Simulation summary

Compound, Symmetry, Functional, Enthalpy of formation [eV atom⁻¹]
Pt₂Cu, "C2/m, No. 12", r2SCAN+rVV10, -0.13